Calculated properties

Formula; Symmetry; Case; Method; Remark; Surface energy [J/m²]
Zr3Sn2; P4/mbm; (111) surface; r2SCAN; -; 1.52
orthorhombic Ni4B3; -; (0 1 3) surface, nonmagnetic calculation; PBEsol; -; 2.39
CaSn4Te5; I4/mmm; (114) surface; r2SCAN+rVV10; -; 0.38
VMo4Si3; I4/mcm, tetragonal; (3 1 0) surface; r2SCAN; -; 2.71
CsAu2Bi2; P21/m; (103) surface; r2SCAN+rVV10; -; 0.45
A15 Nb3Te; -; (2 2 1) surface; LDA; -; 2.13
cadmium orthogermanate; R-3, rhombohedral; (21-31) surface; r2SCAN; -; 0.78
Ti2Mn3Ge; P63/mmc; (10-13) surface; r2SCAN; -; 1.90
Nb4CuSi; P4/mcc; (112) surface; r2SCAN; -; 2.37
BaAgAs; P63/mmc, hexagonal; (10-13) surface; r2SCAN; -; 0.71
Zr3Ru3Ge2B; P-62m, hexagonal; (10-12) surface; r2SCAN; -; 2.20
InAl31Sb16P16; C2, monoclinic; (2 1 0) surface; r2SCAN; -; 0.78
Y16WMo15O48; P-1; (211) surface; r2SCAN+U; -; 1.69
Hf3AlC2 MAX phase; -; (0001) surface; r2SCAN; -; 2.09
CaPd2Ag; I4/mmm, tetragonal; (1 0 0) surface; r2SCAN; -; 1.01
In24Al7SbN32; P1; (001) surface; r2SCAN; -; 1.38
Hf4BeN2; Cmcm, orthorhombic; (1 3 0) surface; r2SCAN; -; 2.03
LaMgCu2; P63/mmc, hexagonal; (10-10) surface; r2SCAN; -; 1.11
ZrAsSe; P4/nmm, tetragonal; (0 0 1) surface; r2SCAN; -; 0.31
TaCuGa2; P4/mmm; (212) surface; r2SCAN; -; 1.77
hexagonal zirconium(II) oxide; -; (11-20) surface; r2SCAN; -; 1.77
AgMg2InS4; Cm, monoclinic; (1 1 -1) surface; r2SCAN; -; 0.51
Ta4Nb4Mo; I4/mmm; (100) surface; r2SCAN; -; 2.63
SrNbO3; Pnma, orthorhombic; (1 0 1) surface; r2SCAN; perhaps lowered by a distortion; 1.40
Cu10Hg3Zn2Sn5S20; C2, monoclinic; (3 1 -2) surface; r2SCAN; may be polar; 0.47
MAX-phase Hf2SnN; -; (20-21) surface; PBEsol; -; 1.55
TlZrTe2; P-3m1, trigonal; (0001) surface; r2SCAN+rVV10; -; 0.36
ScSnH; P-6m2, hexagonal; (20-21) surface; r2SCAN; -; 0.99
Pt3Cd; Cmmm, orthorhombic; (1 1 0) surface; r2SCAN; -; 1.36
CuInSiTe4; I-4, tetragonal; (1 0 1) surface; r2SCAN+rVV10; may be polar; 0.50
LiMgCuAl; F-43m, cubic; (1 0 0) surface; r2SCAN; -; 0.86
La5Pb3; P63/mcm, hexagonal; (0001) surface; LDA; -; 0.82